Relaxed structures from a DFT study of these cases:
- tetrakis(dimethylamido)zirconium adsorbed on a full inhibitor layer of aniline (bound by aniline + OH* → C6H6N* + H2O; 2.3 per nm²) on hydroxylated monoclinic ZrO2(-111), with 4.5 bridging OH per nm²
- the reaction O-H* + Zr(NMe2)4 → O-Zr(NMe2)3* + HNMe2 (Zr(NMe2)4 = tetrakis(dimethylamido)zirconium) at a full inhibitor layer of aniline (bound by aniline + OH* → C6H6N* + H2O; 2.3 per nm²) on hydroxylated monoclinic ZrO2(-111), with 4.5 bridging OH per nm²
- the reaction [C6H6N]* + Zr(NMe2)4 → NMe2* + [C6H6N]Zr(NMe2)3* (Zr(NMe2)4 = tetrakis(dimethylamido)zirconium) at a full inhibitor layer of aniline (bound by aniline + OH* → C6H6N* + H2O; 2.3 per nm²) on hydroxylated monoclinic ZrO2(-111), with 4.5 bridging OH per nm²
- the reaction Zr(NMe2)4 → Zr(NMe2)3* + NMe2* (Zr(NMe2)4 = tetrakis(dimethylamido)zirconium) at a full inhibitor layer of aniline (bound by aniline + OH* → C6H6N* + H2O; 2.3 per nm²) on hydroxylated monoclinic ZrO2(-111), with 4.5 bridging OH per nm²
- tetrakis(dimethylamido)zirconium adsorbed on a full inhibitor layer of aniline (bound by aniline + OH* → C6H6N* + H2O; 2.3 per nm²), less one molecule per cell, on hydroxylated monoclinic ZrO2(-111), with 4.5 bridging OH per nm²
- the reaction O-H* + Zr(NMe2)4 → O-Zr(NMe2)3* + HNMe2 (Zr(NMe2)4 = tetrakis(dimethylamido)zirconium) at a full inhibitor layer of aniline (bound by aniline + OH* → C6H6N* + H2O; 2.3 per nm²), less one molecule per cell, on hydroxylated monoclinic ZrO2(-111), with 4.5 bridging OH per nm²
- the reaction Zr(NMe2)4 → Zr(NMe2)3* + NMe2* (Zr(NMe2)4 = tetrakis(dimethylamido)zirconium) at a full inhibitor layer of aniline (bound by aniline + OH* → C6H6N* + H2O; 2.3 per nm²), less one molecule per cell, on hydroxylated monoclinic ZrO2(-111), with 4.5 bridging OH per nm²
- the reaction [C6H5N]H* + Zr(NMe2)4 → [C6H5N]Zr(NMe2)3* + HNMe2 (Zr(NMe2)4 = tetrakis(dimethylamido)zirconium) at a full inhibitor layer of aniline (bound by aniline + OH* → C6H6N* + H2O; 2.3 per nm²), less one molecule per cell, on hydroxylated monoclinic ZrO2(-111), with 4.5 bridging OH per nm²

They can include metastable forms and reference structures, such as a clean host or a free molecule. Learned potentials proposed many of the starting structures, and made any amorphous part.

A slab (C26H51N7O75Zr37), relaxed in r2SCAN+rVV10 with the first 45 atoms held:
196
Lattice="11.9703 0 0 -4.9808 11.1149 0 0 0 32.5" pbc="T T F"
H 0.136 2.003 6.001
H 6.455 5.707 6.001
H 0.808 9.414 6
H 7.439 2.711 6.131
H 1.79 6.416 6.131
H -3.862 10.115 6.135
O -0.314 2.757 6.399
O 6.005 6.461 6.4
O 0.357 10.167 6.4
O 7.946 3.331 6.665
O 2.297 7.037 6.664
O -3.355 10.739 6.665
O 10.665 0.424 7.316
O 5.014 4.129 7.315
O -0.636 7.834 7.316
O 4.149 0.677 7.63
O 8.146 0.699 7.563
Zr 9.684 2.355 7.648
O -1.501 4.382 7.631
O 2.496 4.404 7.561
Zr 4.033 6.059 7.648
O -3.155 8.109 7.562
O 4.819 8.087 7.63
Zr -1.617 9.764 7.648
Zr 3.741 2.632 8.046
Zr -1.91 6.337 8.046
Zr 4.411 10.042 8.046
Zr 6.226 0.108 8.101
Zr 0.575 3.813 8.1
Zr 6.894 7.518 8.101
O 1.751 2.014 8.175
O 8.07 5.719 8.178
O 2.42 9.424 8.178
Zr 0.501 0.4 8.405
Zr 6.821 4.106 8.405
Zr 1.17 7.811 8.405
O 5.89 2.14 8.743
O 0.24 5.845 8.743
O 6.559 9.55 8.743
O -0.659 2.231 9.026
O 5.661 5.936 9.027
O 0.01 9.641 9.027
O 8.57 3.07 9.241
O 2.919 6.775 9.241
O -2.731 10.48 9.241
O 3.793 3.011 9.991
O -1.854 6.71 9.984
O 4.464 10.422 9.987
O 6.675 0.187 10.306
O 1.024 3.884 10.326
O 7.346 7.586 10.3
O 0.249 0.325 10.546
O 6.566 4.015 10.54
O 0.918 7.725 10.537
Zr 5.541 2.035 10.865
Zr -0.093 5.733 10.853
Zr 6.226 9.446 10.856
O 4.243 0.466 11.064
O -1.396 4.166 11.096
Zr 6.053 6.026 11.122
O 4.92 7.882 11.06
Zr 0.407 9.735 11.127
Zr -0.267 2.336 11.198
Zr 8.626 3.525 11.271
Zr 2.969 7.245 11.26
Zr -2.691 10.944 11.275
O 9.739 1.731 11.397
O 4.093 5.443 11.399
O -1.55 9.14 11.408
Zr 8.429 0.166 11.57
Zr 2.786 3.871 11.599
Zr -2.874 7.585 11.568
O 1.805 1.859 11.904
O 8.132 5.552 11.872
O 2.485 9.274 11.874
O 7.301 1.985 12.089
O 1.647 5.695 12.082
O -4.01 9.392 12.062
O -1.099 6.651 12.431
O 4.555 2.957 12.455
O 5.246 10.4 12.45
O 6.105 6.469 13.134
O 0.485 10.214 13.131
O -0.253 2.692 13.248
O 8.948 3.573 13.526
O 3.311 7.335 13.457
O -2.384 10.984 13.476
O 8.132 0.054 13.68
O 2.469 3.773 13.706
O -3.175 7.482 13.669
Zr 1.518 1.737 14.032
Zr 7.847 5.432 13.983
Zr 2.23 9.17 14.016
O 0.907 7.617 14.228
Zr 7.71 2.026 14.361
Zr 4.545 3.289 14.443
O 6.567 3.868 14.352
Zr 2.056 5.783 14.376
Zr -1.097 7.025 14.376
Zr -3.62 9.406 14.444
Zr 5.23 10.714 14.413
O 0.266 0.143 14.514
O 5.751 1.456 14.522
O 6.383 8.86 14.508
Zr -0.573 10.986 14.634
O 0.084 5.254 14.723
Zr 5.067 7.25 14.659
Zr -1.269 3.625 14.911
O 4.141 5.321 14.917
O -2.362 5.468 15.029
O -1.497 9.059 15.01
O 9.68 1.581 15.11
O 3.313 1.69 15.095
O 3.996 9.151 15.132
O 0.585 2.742 15.637
O 1.159 10.08 15.641
O 6.767 6.265 15.651
H 7.298 6.86 16.199
H 0.141 7.921 16.364
H 1.119 9.548 16.448
H 1.007 2.952 16.474
N 2.321 6.377 16.474
H 7.606 3.481 16.609
N -3.672 8.865 16.58
H -0.49 1.181 16.704
N 7.41 2.483 16.734
H 5.587 8.771 16.708
H 3.171 5.937 16.806
H -2.699 8.82 16.864
H 5.649 4.523 16.951
C 6.073 2.418 17.172
C 5.246 3.553 17.231
N -1.668 3.793 17.248
H 8.565 5.068 17.226
H -1.883 5.934 17.349
H 6.589 10.622 17.274
C 0.458 7.666 17.365
H 6.148 0.317 17.546
C 1.613 6.882 17.54
C 11.644 0.557 17.576
C 5.521 1.19 17.586
H 0.264 4.642 17.645
C 6.104 8.343 17.556
C 7.512 8.424 17.631
C 9.569 5.014 17.653
C 3.95 3.457 17.764
H 3.339 4.347 17.843
H 3.63 10.219 17.761
H 0.727 0.692 17.885
C -0.417 3.869 18.033
C 4.238 1.111 18.096
H 0.093 2.909 18.076
C 3.442 2.252 18.207
H -1.071 8.862 18.243
H 3.859 0.152 18.437
Zr 8.992 1.98 18.404
H 4.272 7.727 18.447
C -0.225 8.213 18.442
H 2.054 9.759 18.437
N 10.712 0.882 18.618
H 2.449 2.196 18.638
C 5.347 7.776 18.57
H 9.47 5.049 18.743
C 3.027 10.219 18.677
C 8.086 7.993 18.846
C 2.005 6.644 18.878
H -2.81 8.049 18.97
H -0.631 4.143 19.074
H 2.883 6.037 19.07
N 7.868 0.428 19.232
H 6.905 3.764 19.318
H 3.512 9.541 19.394
C 5.938 7.332 19.745
C 0.177 7.968 19.747
H 6.089 10.181 19.655
C 10.989 0.144 19.837
C 1.299 7.167 19.948
C 7.316 7.481 19.878
N 8.772 3.126 20.065
H 6.013 0.038 20.171
C 7.557 3.9 20.189
H -0.026 0.471 20.281
H 7.762 4.974 20.269
C 7.035 0.38 20.406
H 5.342 6.91 20.545
H 10.201 0.305 20.575
H -0.356 8.4 20.585
H 7.808 7.184 20.798
H 6.962 1.362 20.873
H 1.64 6.957 20.956
H 10.527 2.654 21.105
H 6.974 3.604 21.075
C 9.613 3.236 21.231
H 2.454 10.787 21.151
H 9.903 4.283 21.416
H 9.1 2.877 22.137

A slab (C20H46N6O76Zr37), relaxed in r2SCAN+rVV10 with the first 45 atoms held:
185
Lattice="11.9703 0 0 -4.9808 11.1149 0 0 0 30" pbc="T T F"
H 0.136 2.003 6.001
H 6.455 5.707 6.001
H 0.808 9.414 6
H 7.439 2.711 6.131
H 1.79 6.416 6.131
H -3.862 10.115 6.135
O -0.314 2.757 6.399
O 6.005 6.461 6.4
O 0.357 10.167 6.4
O 7.946 3.331 6.665
O 2.297 7.037 6.664
O -3.355 10.739 6.665
O 10.665 0.424 7.316
O 5.014 4.129 7.315
O -0.636 7.834 7.316
O 4.149 0.677 7.63
O 8.146 0.699 7.563
Zr 9.684 2.355 7.648
O -1.501 4.382 7.631
O 2.496 4.404 7.561
Zr 4.033 6.059 7.648
O -3.155 8.109 7.562
O 4.819 8.087 7.63
Zr -1.617 9.764 7.648
Zr 3.741 2.632 8.046
Zr -1.91 6.337 8.046
Zr 4.411 10.042 8.046
Zr 6.226 0.108 8.101
Zr 0.575 3.813 8.1
Zr 6.894 7.518 8.101
O 1.751 2.014 8.175
O 8.07 5.719 8.178
O 2.42 9.424 8.178
Zr 0.501 0.4 8.405
Zr 6.821 4.106 8.405
Zr 1.17 7.811 8.405
O 5.89 2.14 8.743
O 0.24 5.845 8.743
O 6.559 9.55 8.743
O -0.659 2.231 9.026
O 5.661 5.936 9.027
O 0.01 9.641 9.027
O 8.57 3.07 9.241
O 2.919 6.775 9.241
O -2.731 10.48 9.241
O 3.796 3.003 9.985
O -1.859 6.708 9.981
O 4.457 10.407 10.013
O 6.683 0.183 10.329
O 1.025 3.872 10.296
O 7.339 7.598 10.315
O 0.255 0.316 10.537
O 6.563 4.006 10.538
O 0.918 7.737 10.545
Zr -0.09 5.731 10.848
Zr 5.569 2.02 10.857
Zr 6.188 9.464 10.898
O 4.246 0.47 11.066
Zr -0.258 2.314 11.126
O -1.388 4.166 11.103
Zr 6.059 6.019 11.121
O 4.915 7.882 11.101
Zr 0.407 9.755 11.183
Zr 8.617 3.522 11.262
Zr 2.956 7.243 11.267
Zr -2.673 10.963 11.261
O 9.742 1.737 11.375
O 4.099 5.434 11.406
O -1.568 9.152 11.412
Zr 2.78 3.862 11.574
Zr -2.872 7.565 11.554
Zr 8.466 0.157 11.657
O 1.8 1.865 11.903
O 8.131 5.544 11.871
O 2.476 9.274 11.914
O 1.645 5.679 12.04
O 7.302 1.97 12.103
O -3.996 9.405 12.094
O 4.547 2.934 12.441
O -1.095 6.676 12.417
O 5.289 10.449 12.522
O 6.132 6.454 13.123
O -0.236 2.637 13.168
O 0.445 10.187 13.201
O 8.924 3.603 13.455
O 3.232 7.296 13.451
O -2.438 11.069 13.5
O 2.452 3.755 13.69
O -3.218 7.395 13.661
O 8.12 0.045 13.778
Zr 7.86 5.435 14.023
Zr 2.135 9.167 14.043
Zr 1.522 1.779 14.086
O 6.538 3.901 14.291
Zr -3.563 9.401 14.266
Zr 7.68 2.052 14.41
Zr 4.55 3.321 14.39
O 0.062 5.147 14.44
Zr 2.034 5.744 14.395
Zr -1.109 6.975 14.375
O 0.887 7.572 14.444
O 6.371 8.869 14.408
Zr -1.275 3.549 14.627
Zr 5.048 7.274 14.57
Zr 5.204 10.652 14.64
O 5.716 1.497 14.695
O -1.544 8.988 14.761
Zr -0.663 11 14.848
O 4.153 5.334 14.915
O 0.464 0.112 15.018
O 9.793 1.61 14.978
O -2.346 5.407 15.143
O 3.936 9.071 15.096
O 3.27 1.797 15.155
O 0.391 2.777 15.673
O 6.738 6.426 15.712
O 1.126 10.082 15.725
H 6.519 5.745 16.368
H 7.663 8.083 16.39
O -3.791 8.907 16.355
H 0.411 2.273 16.53
N 7.905 2.756 16.457
N 2.169 5.983 16.529
H 0.979 9.473 16.459
H 5.274 2.909 16.732
H -0.466 5.665 16.678
H 8.839 2.579 16.805
H 3.137 5.925 16.824
N 5.597 10.341 17.039
N -1.552 10.694 16.962
H 5.827 8.223 17.125
H -1.628 8.582 17.077
H 8.595 0.006 17.168
H 2.435 2.898 17.278
C 7.222 3.543 17.348
C 5.816 3.627 17.342
Zr -4.155 10.775 17.335
H 9.888 1.182 17.445
H 3.858 1.599 17.421
H 4.174 8.807 17.39
C -0.029 6.137 17.55
C 9.591 0.151 17.615
C 1.366 6.326 17.589
C 5.233 9.022 17.575
C -1.22 9.425 17.619
H -0.133 9.281 17.736
C 4.054 0.61 17.809
H 5.146 0.47 17.861
N 0.938 1.647 18.075
C 1.802 2.819 18.16
H 1.207 3.737 18.217
H 4.046 4.476 18.2
C 5.131 4.459 18.221
C 7.897 4.31 18.323
H 8.981 4.251 18.366
H 7.613 7.887 18.547
H -1.9 6.273 18.567
C -0.829 6.43 18.645
H -1.611 9.398 18.64
H 5.401 8.979 18.658
H 4.492 11.11 18.697
H 3.681 0.566 18.841
H -0.834 2.57 18.82
C 1.908 6.84 18.787
H 2.981 6.999 18.847
C -0.103 1.796 19.096
H 2.435 2.772 19.056
C 5.821 5.233 19.147
C 7.211 5.128 19.202
N -3.946 9.864 19.178
H 11.324 0.863 19.269
C 7.913 8.442 19.433
H 5.287 5.876 19.836
C -0.277 6.93 19.818
H -3.094 8.032 19.77
H 7.768 5.696 19.939
C 1.101 7.13 19.875
H 0.336 2.091 20.056
H 1.732 0.451 20.215
H 7.178 8.233 20.226
C -3.465 10.514 20.386
H -0.902 7.16 20.672
H -2.535 10.036 20.733
H 1.552 7.52 20.782
H -4.192 10.433 21.207

A slab (C20H46N6O76Zr37), relaxed in r2SCAN+rVV10 with the first 45 atoms held:
185
Lattice="11.9703 0 0 -4.9808 11.1149 0 0 0 30" pbc="T T F"
H 0.136 2.003 6.001
H 6.455 5.707 6.001
H 0.808 9.414 6
H 7.439 2.711 6.131
H 1.79 6.416 6.131
H -3.862 10.115 6.135
O -0.314 2.757 6.399
O 6.005 6.461 6.4
O 0.357 10.167 6.4
O 7.946 3.331 6.665
O 2.297 7.037 6.664
O -3.355 10.739 6.665
O 10.665 0.424 7.316
O 5.014 4.129 7.315
O -0.636 7.834 7.316
O 4.149 0.677 7.63
O 8.146 0.699 7.563
Zr 9.684 2.355 7.648
O -1.501 4.382 7.631
O 2.496 4.404 7.561
Zr 4.033 6.059 7.648
O -3.155 8.109 7.562
O 4.819 8.087 7.63
Zr -1.617 9.764 7.648
Zr 3.741 2.632 8.046
Zr -1.91 6.337 8.046
Zr 4.411 10.042 8.046
Zr 6.226 0.108 8.101
Zr 0.575 3.813 8.1
Zr 6.894 7.518 8.101
O 1.751 2.014 8.175
O 8.07 5.719 8.178
O 2.42 9.424 8.178
Zr 0.501 0.4 8.405
Zr 6.821 4.106 8.405
Zr 1.17 7.811 8.405
O 5.89 2.14 8.743
O 0.24 5.845 8.743
O 6.559 9.55 8.743
O -0.659 2.231 9.026
O 5.661 5.936 9.027
O 0.01 9.641 9.027
O 8.57 3.07 9.241
O 2.919 6.775 9.241
O -2.731 10.48 9.241
O 3.798 3.011 9.987
O -1.866 6.701 9.98
O 4.465 10.428 10.004
O 6.689 0.187 10.33
O 1.022 3.885 10.3
O 7.35 7.598 10.328
O 6.572 4.01 10.538
O 0.917 7.733 10.543
O 0.248 0.323 10.551
Zr -0.087 5.727 10.831
Zr 5.562 2.029 10.861
Zr 6.196 9.465 10.904
O 4.247 0.48 11.046
O 4.915 7.874 11.046
O -1.397 4.159 11.09
Zr 6.055 6.023 11.111
Zr -0.264 2.336 11.175
Zr 0.4 9.754 11.163
Zr -2.682 10.968 11.245
Zr 8.627 3.512 11.277
Zr 2.963 7.245 11.261
O 9.751 1.721 11.421
O 4.099 5.447 11.389
O -1.572 9.145 11.386
Zr 8.468 0.141 11.634
Zr 2.784 3.884 11.578
Zr -2.879 7.581 11.569
O 1.799 1.892 11.877
O 8.127 5.524 11.896
O 2.477 9.278 11.902
O 7.306 1.975 12.116
O 1.637 5.682 12.058
O -3.997 9.421 12.122
O 4.58 3.007 12.441
O -1.108 6.633 12.396
O 5.221 10.316 12.515
O 6.139 6.492 13.12
O -0.251 2.705 13.228
O 0.436 10.175 13.169
O 3.288 7.277 13.421
O -2.348 11.07 13.396
O 8.932 3.569 13.543
O 2.468 3.788 13.696
O -3.231 7.446 13.664
O 8.167 0.069 13.785
Zr 1.514 1.762 14.01
Zr 7.862 5.454 14.015
Zr 2.171 9.152 14.004
Zr -1.085 6.974 14.323
O 0.928 7.57 14.297
Zr -3.537 9.5 14.318
O 0.236 0.182 14.429
Zr 7.66 2.017 14.393
Zr 4.55 3.288 14.413
Zr 2.082 5.774 14.396
O 5.676 1.441 14.457
O 6.603 3.864 14.542
Zr 5.081 7.278 14.605
Zr 5.227 10.686 14.637
O 0.118 5.175 14.693
O 6.488 8.877 14.712
Zr -1.255 3.616 14.84
O -1.488 8.917 14.752
Zr -0.693 10.986 14.754
O 4.171 5.329 14.953
O 3.968 9.038 15.03
O 3.288 1.803 15.111
O -2.339 5.472 15.055
O 9.692 1.669 15.283
O 0.54 2.626 15.72
O 6.687 6.323 15.727
O 1.092 10.035 15.689
O -2.544 10.562 16.033
H 6.3 5.529 16.119
H 1.086 3.237 16.227
H 2.059 0.244 16.426
H 0.92 9.356 16.364
H 7.225 0.535 16.474
N 2.272 6.283 16.525
H -0.124 7.515 16.501
N 7.341 1.542 16.639
H 8.306 4.086 16.711
H 3.146 5.884 16.849
N 5.158 10.589 16.997
H -4.697 10.561 17.078
C 6.147 1.948 17.239
N 10.321 3.675 17.164
H 6.605 4.042 17.18
H 6.516 8.971 17.164
H 9.178 5.464 17.346
H 3.11 10.056 17.312
C 5.86 3.311 17.437
C 9.059 4.381 17.44
C 0.432 7.625 17.419
C 1.69 6.999 17.542
H 4.24 8.735 17.478
C 6.422 10.019 17.479
H 0.371 11.095 17.616
C 5.157 1.043 17.674
Zr 9.633 1.591 17.696
H -0.514 5.382 17.679
C 4.112 9.809 17.665
H 0.767 1.739 17.763
H 0.349 3.853 17.87
C 4.68 3.737 18.032
C -0.62 4.334 17.974
H 4.532 4.8 18.192
C 3.98 1.474 18.267
H -1.092 8.857 18.265
C 3.719 2.827 18.447
H 8.663 4.172 18.441
C -0.125 8.393 18.435
H 3.264 0.731 18.599
H 6.477 10.053 18.572
C 0.597 1.454 18.803
C 2.334 7.169 18.789
H 4.151 9.946 18.757
H 2.808 3.17 18.918
H 3.302 6.701 18.942
H 1.122 0.502 18.979
H -0.873 4.312 19.042
H 7.143 0.028 19.085
N 11.161 1.338 19.109
N 8.412 1.684 19.385
H 1.079 2.2 19.452
C 0.549 8.567 19.636
C 7.383 0.779 19.835
C 1.78 7.933 19.801
H 6.451 1.304 20.089
H 9.519 3.29 20.188
C 8.615 2.71 20.386
H 7.76 3.405 20.433
H 0.127 9.174 20.428
C 11.053 0.848 20.469
H 6.683 11.056 20.608
H 7.704 0.238 20.745
H 10.025 0.604 20.72
H 2.323 8.044 20.734
H -0.541 1.585 21.197
H 8.728 2.278 21.392

A slab (C12H22N2O76Zr36), relaxed in r2SCAN+rVV10 with the first 45 atoms held:
148
Lattice="11.9703 0 0 -4.9808 11.1149 0 0 0 27.5" pbc="T T F"
H 0.136 2.003 6.001
H 6.455 5.707 6.001
H 0.808 9.414 6
H 7.439 2.711 6.131
H 1.79 6.416 6.131
H -3.862 10.115 6.135
O -0.314 2.757 6.399
O 6.005 6.461 6.4
O 0.357 10.167 6.4
O 7.946 3.331 6.665
O 2.297 7.037 6.664
O -3.355 10.739 6.665
O 10.665 0.424 7.316
O 5.014 4.129 7.315
O -0.636 7.834 7.316
O 4.149 0.677 7.63
O 8.146 0.699 7.563
Zr 9.684 2.355 7.648
O -1.501 4.382 7.631
O 2.496 4.404 7.561
Zr 4.033 6.059 7.648
O -3.155 8.109 7.562
O 4.819 8.087 7.63
Zr -1.617 9.764 7.647
Zr 3.741 2.632 8.046
Zr -1.91 6.337 8.046
Zr 4.411 10.042 8.046
Zr 6.226 0.108 8.101
Zr 0.575 3.813 8.1
Zr 6.894 7.518 8.101
O 1.751 2.014 8.175
O 8.07 5.719 8.178
O 2.42 9.424 8.178
Zr 0.501 0.4 8.405
Zr 6.821 4.106 8.405
Zr 1.17 7.811 8.405
O 5.89 2.14 8.743
O 0.24 5.845 8.743
O 6.559 9.55 8.743
O -0.659 2.231 9.026
O 5.661 5.936 9.027
O 0.01 9.641 9.027
O 8.57 3.07 9.241
O 2.919 6.775 9.241
O -2.731 10.48 9.241
O 3.798 3.037 9.981
O -1.862 6.711 9.99
O 4.471 10.423 9.996
O 6.68 0.175 10.314
O 1.025 3.892 10.302
O 7.356 7.602 10.32
O 0.247 0.311 10.544
O 6.566 4.026 10.537
O 0.916 7.733 10.546
Zr 5.547 2.036 10.862
Zr -0.096 5.737 10.853
Zr 6.225 9.44 10.861
O 4.245 0.47 11.028
O 4.915 7.882 11.032
Zr -0.263 2.328 11.126
O -1.403 4.163 11.059
Zr 6.057 6.034 11.131
Zr 0.396 9.747 11.176
Zr 8.616 3.53 11.268
Zr 2.962 7.261 11.272
Zr -2.676 10.963 11.254
O 9.752 1.719 11.423
O 4.112 5.457 11.443
O -1.565 9.142 11.404
Zr 8.421 0.158 11.588
Zr 2.788 3.881 11.581
Zr -2.863 7.567 11.602
O 1.8 1.886 11.872
O 8.114 5.552 11.897
O 2.463 9.28 11.911
O 7.296 1.981 12.059
O 1.655 5.698 12.063
O -3.998 9.401 12.125
O 4.538 2.949 12.441
O -1.11 6.622 12.446
O 5.223 10.316 12.477
O -0.204 2.771 13.15
O 6.155 6.594 13.145
O 0.447 10.211 13.189
O -2.33 11.079 13.392
O 8.948 3.598 13.465
O 3.305 7.356 13.468
O 8.127 0.066 13.709
O 2.483 3.786 13.708
O -3.205 7.433 13.714
Zr 1.55 1.767 14.017
Zr 7.881 5.456 14.037
Zr 2.167 9.195 14.059
O 0.248 0.215 14.314
O 6.556 3.91 14.264
O 0.92 7.58 14.308
Zr -3.529 9.508 14.328
Zr 7.672 2.048 14.373
Zr 4.554 3.306 14.428
Zr 2.075 5.779 14.374
Zr -1.083 6.966 14.419
Zr 5.24 10.721 14.424
O 5.693 1.478 14.55
O 0.114 5.132 14.578
Zr 5.095 7.306 14.643
Zr -1.246 3.536 14.656
O -1.483 8.941 14.74
O 6.491 8.955 14.789
Zr -0.689 10.985 14.774
O 9.774 1.612 15.01
O 4.143 5.395 14.98
O 3.284 1.785 15.126
O 3.992 9.136 15.146
O -2.341 5.365 15.156
O 0.44 2.634 15.742
O 6.776 6.374 15.706
O 1.057 10.074 15.72
O -2.628 10.555 16.03
H 0.98 3.262 16.238
H 1.927 0.198 16.447
N 7.578 2.308 16.521
H 5.744 4.238 16.489
H 6.765 5.875 16.527
N 2.052 6.157 16.535
H 1.005 9.542 16.527
H -0.586 5.845 16.687
H 8.259 1.685 16.946
H 2.995 6.244 16.901
C 5.473 3.378 17.091
C -0.217 6.736 17.18
C 6.415 2.337 17.255
C 1.181 6.927 17.268
H 3.556 4.19 17.607
H -2.178 7.399 17.722
C 4.254 3.375 17.769
C -1.112 7.579 17.828
C 1.621 7.964 18.119
C 6.074 1.317 18.165
H 2.688 8.129 18.235
H 6.774 0.5 18.309
C 3.929 2.341 18.634
C -0.658 8.628 18.616
C 4.861 1.322 18.831
C 0.718 8.786 18.779
H -1.356 9.296 19.103
H 2.98 2.332 19.154
H 1.097 9.573 19.421
H 4.63 0.511 19.514

A slab (C12H22N2O76Zr36), relaxed in r2SCAN+rVV10 with the first 45 atoms held:
148
Lattice="11.9703 0 0 -4.9808 11.1149 0 0 0 27.5" pbc="T T F"
H 0.136 2.003 6.001
H 6.455 5.707 6.001
H 0.808 9.414 6
H 7.439 2.711 6.131
H 1.79 6.416 6.131
H -3.862 10.115 6.135
O -0.314 2.757 6.399
O 6.005 6.461 6.4
O 0.357 10.167 6.4
O 7.946 3.331 6.665
O 2.297 7.037 6.664
O -3.355 10.739 6.665
O 10.665 0.424 7.316
O 5.014 4.129 7.315
O -0.636 7.834 7.316
O 4.149 0.677 7.63
O 8.146 0.699 7.563
Zr 9.684 2.355 7.648
O -1.501 4.382 7.631
O 2.496 4.404 7.561
Zr 4.033 6.059 7.648
O -3.155 8.109 7.562
O 4.819 8.087 7.63
Zr -1.617 9.764 7.647
Zr 3.741 2.632 8.046
Zr -1.91 6.337 8.046
Zr 4.411 10.042 8.046
Zr 6.226 0.108 8.101
Zr 0.575 3.813 8.1
Zr 6.894 7.518 8.101
O 1.751 2.014 8.175
O 8.07 5.719 8.178
O 2.42 9.424 8.178
Zr 0.501 0.4 8.405
Zr 6.821 4.106 8.405
Zr 1.17 7.811 8.405
O 5.89 2.14 8.743
O 0.24 5.845 8.743
O 6.559 9.55 8.743
O -0.659 2.231 9.026
O 5.661 5.936 9.027
O 0.01 9.641 9.027
O 8.57 3.07 9.241
O 2.919 6.775 9.241
O -2.731 10.48 9.241
O 3.799 3.035 9.982
O -1.862 6.715 9.989
O 4.471 10.423 9.998
O 6.681 0.177 10.315
O 1.025 3.89 10.298
O 7.357 7.604 10.321
O 0.248 0.31 10.543
O 6.565 4.023 10.538
O 0.916 7.734 10.546
Zr 5.551 2.036 10.863
Zr -0.097 5.735 10.851
Zr 6.223 9.44 10.86
O 4.246 0.47 11.028
O 4.914 7.883 11.031
Zr -0.263 2.327 11.12
O -1.405 4.163 11.058
Zr 6.057 6.034 11.133
Zr 0.398 9.746 11.171
Zr 8.613 3.529 11.272
Zr 2.961 7.259 11.275
Zr -2.675 10.963 11.252
O 9.752 1.721 11.424
O 4.112 5.453 11.442
O -1.565 9.143 11.41
Zr 8.422 0.161 11.595
Zr 2.785 3.881 11.579
Zr -2.866 7.565 11.604
O 1.802 1.884 11.869
O 8.112 5.549 11.902
O 2.466 9.281 11.912
O 7.296 1.979 12.07
O 1.656 5.694 12.056
O -3.998 9.406 12.131
O 4.537 2.942 12.446
O -1.118 6.615 12.442
O 5.236 10.328 12.479
O -0.188 2.78 13.134
O 6.154 6.601 13.136
O 0.455 10.222 13.181
O -2.344 11.094 13.397
O 8.94 3.591 13.472
O 3.303 7.354 13.466
O 8.134 0.065 13.718
O 2.475 3.779 13.704
O -3.212 7.432 13.715
Zr 1.56 1.786 14.018
Zr 7.869 5.461 14.049
Zr 2.172 9.187 14.061
O 6.544 3.905 14.261
O 0.913 7.579 14.283
Zr -3.528 9.508 14.33
O 0.261 0.219 14.393
Zr 7.672 2.045 14.407
Zr 4.559 3.329 14.421
Zr 2.077 5.78 14.385
Zr -1.083 6.967 14.411
Zr 5.237 10.712 14.428
O 5.717 1.47 14.597
Zr -1.245 3.559 14.626
O 0.117 5.126 14.566
Zr 5.096 7.299 14.647
O -1.483 8.941 14.71
O 6.494 8.947 14.784
Zr -0.681 10.974 14.753
O 4.147 5.375 14.941
O 9.788 1.605 15.03
O 3.299 1.787 15.138
O 3.996 9.136 15.142
O -2.34 5.379 15.159
O 0.37 2.622 15.744
O 6.74 6.352 15.696
O 1.048 10.067 15.716
O -2.578 10.536 16.043
H 0.01 1.842 16.182
H 6.625 5.75 16.446
H 2.003 0.191 16.461
N 7.731 2.609 16.51
N 2.13 6.274 16.501
H 1.02 9.545 16.531
H 5.121 2.23 16.691
H -0.486 5.924 16.671
H 8.668 2.641 16.897
H 3.061 6.264 16.904
C 5.464 3.128 17.193
C -0.135 6.821 17.17
C 6.858 3.354 17.261
C 1.262 7.024 17.255
H -2.1 7.459 17.733
H 3.495 3.715 17.794
C -1.035 7.646 17.835
C 4.557 3.927 17.879
C 7.286 4.399 18.112
C 1.7 8.054 18.115
H 8.35 4.6 18.2
H 2.766 8.234 18.214
C -0.583 8.691 18.632
C 4.998 4.981 18.671
C 6.373 5.188 18.797
C 0.792 8.865 18.785
H -1.282 9.349 19.131
H 4.293 5.603 19.208
H 6.74 5.989 19.428
H 1.166 9.663 19.417
